Compound; Case; Theory; Remark; (+3/+2) charge transition level above the VBM of In0.5Ga0.5As [eV]
an As vacancy near the interface of Al2O3 on cation-terminated In0.5Ga0.5As(001); 1.9 Å into the In0.5Ga0.5As from interface 2, the lower cation-terminated (001) face of In0.5Ga0.5As against Al2O3, at a site bonded to 2 Ga + 2 In; HISS; "one site in one model; a metastable level in HSE06; the defect moves or rebonds away from this site; the same calculation in HSE06 missed its lab check"; 0.55